Computed values

* MoC (P-6m2), In migration by the vacancy mechanism, on Mo's site, paired with a vacancy of Mo: r2SCAN QB(In, TS) from Bader charge analysis 1.20 e, local magnetic moment on In in the transition state 0 Bohr magnetons, saddle-point relaxation volume 5.5 Å^3, shortest In–C separation in the transition-state geometry 2.28 Å, shortest In–Mo separation in the transition-state geometry 2.80 Å
* Ni2Al3 (P-3m1, no. 164), gold diffusion via vacancies, occupying the Al lattice site, associated with a missing Al atom: PBEsol on r2SCAN geometries (remark: the same calculation in r2SCAN missed its lab check) activation energy of diffusion at a fixed vacancy concentration 0.82 eV
* amorphous Ga-Zn-O with Ga:Zn = 1:2, H atom (neighbours Ga at 1.62 Å (which has 3 O), Zn at 1.84 Å (3 O); nearest O at 2.77 and 2.85 Å) at an O vacancy holding one H (charge +1; as H on metal; the missing O was bonded to 1 Ga and 3 Zn; nearest metals Ga at 1.8 Å, Zn at 2.3 Å, Zn at 2.4 Å, Zn at 2.5 Å and Zn at 3.6 Å): HSE06 on r2SCAN geometries (remark: such values missed their lab check, which had only other elements; a learned potential made the glass) ²H quadrupolar coupling constant (C_Q) 0.092 MHz, ηQ 0.03
* Si vacancy near the SiO2/Si0.75Ge0.25(110) interface (Si0.75Ge0.25 strained to Si), 2.6 Å deep on the Si0.75Ge0.25 side of interface 2, 2 Ge + 2 Si nearest neighbours, EF = E_VBM(Si0.75Ge0.25), referenced to elemental Si: HISS (remark: one site in one model; not checked against measurements) E^f (q = -1) 4.74 eV, E^f (q = -2) 5.90 eV
* InGaZnO4 with an amorphous structure, reaction In-O + NH3 → In-NH2 + H-O of one molecule with one In-O bond, single representative site, r(In–O) = 2.14 Å, 6 O on the attacked In, 1 Ga + 2 In on the leaving O, angles to the bond 120°/131°: r2SCAN on r2SCAN+rVV10 geometries (remark: barely checked against measurements; a learned potential made the glass; other bonds change too; probably about 0.2 eV too low, to judge by coupled cluster on molecules; the search is unsure in glasses with a metal) saddle-point energy (isolated molecule + pristine glass taken as zero) 2.41 eV, activation energy Ea from the lowest-energy pre-reaction state at the bond 0.42 eV
* Si(OSiH3)3–OH + H2O (aqueous Si–O cleavage assisted by H2SO4, SiO2 cluster model), with 3 extra water molecules treated explicitly, 1 mol L⁻¹ preassembled etchant, via an associative pathway: ωB97M-V/C-PCM//B3LYP-D4 (remark: this method missed its lab check) effective activation Gibbs energy at 25 °C (maximum rise above the lowest preceding minimum, reactants included) 69.4 kJ mol⁻¹, log10 of the reaction rate per bond in 1/s from the Eyring equation at 25 °C with the preassociated etchant complex at 1 M 0.6
* a-In–Ga–Zn–O with cation ratio In:Ga:Zn = 2:3:1, In atom (neighbours O at 2.09, 2.16 and 2.17 Å; nearest metal Zn at 3.15 Å; 2.15 Å from the defect) with the most spin in its sphere at an O vacancy with one H 3.0 Å away (charge 0; as H on metal; the missing O was bonded to 2 Ga and 1 Zn; the metals nearest to the vacant site are Zn at 2.1 Å, In at 2.1 Å, In at 2.5 Å, Ga at 3.2 Å and Ga at 3.6 Å): HSE06 on r2SCAN geometries (remark: not checked against measurements; a learned potential made the glass; this method's Ga and In couplings were 30 to 70% too small in two measured radicals; the isotropic part lacks core polarization; this form is never the stable one in HSE06) ¹¹⁵In Fermi contact hyperfine coupling 6098 MHz, A_min(¹¹⁵In) (hyperfine principal value of smallest magnitude) 6008 MHz, intermediate-magnitude principal value of the ¹¹⁵In hyperfine tensor 6018 MHz, ¹¹⁵In A-tensor principal value (largest by absolute value) 6268 MHz
* Ta2N (P-3m1, no. 164), freestanding 0.49 nm (0001) film, 3 atomic layers, Ta termination top and bottom, bulk-truncated d12(Ta–N) = 1.26 Å: RPBE on rescaled r2SCAN geometries (remark: this method missed its lab check on elements' work functions) electron work function 4.70 eV
* a-SiO2 (4.1 OH/nm²), band of the antisymmetric Si-Cl stretch of Cl bonded to Si (one mode per cell) at the reacting site before the step O-H* + O-Si(nPr)Cl2* → (O)2Si(nPr)Cl* + HCl (earlier: Si(nPr)Cl3 binds at O-H and loses Cl as HCl), simulation cell of 1.5 nm²: PBEsol (remark: one small patch, and a learned potential made the glass) mean bond distance of the stretching bonds 2.056 Å
* solid Cu(C5H2F7N2)2 (C5H2F7N2 has SMILES N=C(C(F)=C([NH-])C(F)(F)F)C(F)(F)F), molecular crystal, space group P42/n, 4 formula units per primitive cell: rev-vdW-DF2 (remark: this method missed its lab check on differences between like compounds) ΔE_ZPE (gas minus crystal) -1.8 kJ mol⁻¹
* 4H-SiC (P6_3mc, no. 186), niobium incorporated on the silicon sublattice, 4H polytype, charge 0, spin 1/2, on the quasi-cubic site of Si, about C1 symmetry, nucleus: Si with 4 C at 1.85 to 1.89 Å, 3.16 Å from the atom with the most spin: r2SCAN on HSE06 geometries (remark: not fully relaxed) Voronoi spin population of the atom 0.017 electrons
* a-In–Ga–Zn–O with cation ratio In:Ga:Zn = 1:1:2, O atom (neighbours Ga at 1.87 Å (which has 4 O), Zn at 1.98 Å (4 O), In at 2.12 Å (4 O), Zn at 2.20 Å (5 O); 3.85 Å from the defect) at an O vacancy holding one H (charge 0; as H on metal; the missing O was bonded to 2 In and 2 Zn; nearest metals In at 2.0 Å, Zn at 2.1 Å, In at 2.2 Å, Zn at 2.2 Å and Zn at 3.5 Å): r2SCAN (remark: a learned potential made the glass; this form is never the stable one in HSE06) s-orbital spin population in the atom's PAW sphere 0.007 electrons, p component of the local spin magnetization in the PAW sphere 0.052 electrons
* amorphous Ga-Zn-O with Ga:Zn = 1:1, O atom (bonded to 3 Ga; 3.17 Å from the defect) at an O vacancy (charge 0; the missing O was bonded to 2 Ga and 1 Zn; nearest metals Zn at 1.4 Å, Ga at 1.7 Å, Ga at 3.0 Å, Ga at 3.1 Å and Ga at 3.4 Å): HSE06 on r2SCAN geometries (remark: such values missed their lab check; a learned potential made the glass) C_Q(¹⁷O) 5.88 MHz
* wurtzite GaN (P63mc), Mn on Ga's site next to Sn on Ga's site, net spin 4 μB at charge +1 and 5 μB at charge 0: r2SCAN (remark: such energies were too low in their lab check) vertical emission energy for radiative electron capture at charge state +1 0.69 eV, vertical excitation energy from the defect level to the CBM, initial charge state 0 1.89 eV, vertical optical emission energy, defect to valence band, charge 0 before capture 0.47 eV, vertical valence-band-to-defect transition energy, initial charge +1 1.67 eV
* Au (Fm-3m), Co migration by the vacancy mechanism, on Au's site, paired with a vacancy of Au: r2SCAN (remark: not checked against measurements) barrier to long-range 3D migration 0.59 eV, highest saddle-point energy for solute jumps, relative to the most stable solute–vacancy pair 0.59 eV, impurity–vacancy binding energy (positive if attractive) 0.01 eV
* *Co(CH2CHCH2)(CO)3 decomposition to *Co(CH2CHCH2)(CO)2 + *CO over the Si-terminated (111) facet of CoSi2 already covered by 8.1 H adatoms per nm², A = 1.49 nm²: rev-vdW-DF2 (remark: this method missed its lab check on clean surfaces' barriers; the layer has a lower arrangement that the search missed; any barrier to entering the layer is left out) saddle-point energy with respect to the gaseous reactant -1.07 eV
* sphalerite-structure ZnO:(Li,Al) with 16.7 at.% Li and 16.7 at.% Al relative to all cations, stress-free, Zn32Li8Al8O48 SQS supercell, one configuration: r2SCAN+rVV10 mean net Bader charge of Zn 1.27 e, mean net Bader charge of Al 2.56 e, mean net Bader charge of Li 0.89 e, mean net Bader charge of O -1.42 e
* B on Si's site with added H near the interface of pseudomorphic Si0.75Ge0.25 on Si(001), 0.7 Å deep in Si, measured from interface 1: r2SCAN (remark: one site in one model; not checked against measurements) E_pass (vs. H2 molecules, EF at Si0.75Ge0.25 midgap, exothermic if negative) 0.73 eV
* amorphous HfOF2, reaction Hf* + 4 F* + 2 NH3(g) → Hf vacancy + HfF4(NH3)2(g) at a top Hf atom (originally bonded to 6 F), 1.39 nm² cell: RPBE//r2SCAN+rVV10 (remark: not checked against measurements; one site of one small amorphous model) total reaction energy per atom removed -0.48 eV
* exchange reaction TiHBr3(g) + AlH3(g) → TiH2Br2(g) + AlH2Br(g): collision-limit rate theory on ωB97M-V//ωB97X-D3(BJ) (remark: not checked against measurements; no saddle was found, and the real rate may be far lower; the pair may be trapped as a complex) upper limit to log₁₀ k at 100 °C (high-pressure limit, k in cm³ molecule⁻¹ s⁻¹) -12.1, upper limit to log₁₀ k at 200 °C (high-pressure limit, k in cm³ molecule⁻¹ s⁻¹) -11.2, upper limit to log₁₀ k at 300 °C (high-pressure limit, k in cm³ molecule⁻¹ s⁻¹) -10.6, upper limit to log₁₀ k at 400 °C (high-pressure limit, k in cm³ molecule⁻¹ s⁻¹) -10.1
* Mo (Im-3m, no. 229), F-N complex (off-center substitutional F at the Mo site, interstitial N), 108-atom host supercell: r2SCAN (remark: not checked against measurements; may include binding to the vacancy beside F; the interaction reaches far, so further shells and periodic images may matter; only an order of magnitude, with no vibrational entropy) common logarithm of the equilibrium pair formation constant at 100 °C (pairs over the product of unbound solutes, each normalised per host atom, at infinite dilution) 25.2, common logarithm of the equilibrium pair formation constant at 400 °C (pairs over the product of unbound solutes, each normalised per host atom, at infinite dilution) 13.8
* AlN, vacancy–boron defect pair (V_N–B_Al), total spin moment of 0 μB in the +3 charge state and 1 μB in the +2 charge state: DD-r2SCAN (remark: such values missed their lab check) energy released on relaxing charge state +3 from the equilibrium geometry of charge state +2 to its own 1.36 eV, S (q = +3, from the q = +2 geometry) 36, effective mode energy in charge state +3, one-dimensional +3/+2 configuration coordinate 34 meV, energy released on relaxing charge state +2 from the equilibrium geometry of charge state +3 to its own 1.36 eV, S (q = +2, from the q = +3 geometry) 34, effective mode energy in charge state +2, one-dimensional +3/+2 configuration coordinate 36 meV
* Ge(100)-(2×1), with one SH and one H on each dimer, and every SH on the same side of the row, reaction S-H* + Ti(NMe2)4 → S-Ti(NMe2)3* + HNMe2 (first ligand exchange), 1.28 nm² cell: HSE06-D3(BJ)//r2SCAN+rVV10 (remark: r2SCAN+rVV10 missed its lab check on barriers; no saddle was found; the barrier from the intact adsorbed state is unknown) overall kinetic barrier for reaction and desorption (largest cumulative climb between any state and a later one) 0.48 eV
* amorphous In-Ga-Zn oxide (In:Ga:Zn = 2:1:3), H atom (neighbours In at 1.78 Å (which has 4 O), Zn at 1.80 Å (3 O); nearest O at 2.48 and 2.57 Å) at an O vacancy holding one H (charge -1; as H on metal; the missing O was bonded to 2 In and 1 Ga; nearest metals In at 1.9 Å, Ga at 1.9 Å, In at 2.4 Å, Zn at 2.6 Å and Zn at 3.3 Å): HSE06 on r2SCAN geometries (remark: such values missed their lab check, which had only other elements; a learned potential made the glass; it may ionize in a larger cell; metals trap two of the electrons, and in HSE06 such forms are almost never as stable as charge +1) ²H quadrupolar coupling constant (C_Q) 0.070 MHz, ηQ 0.21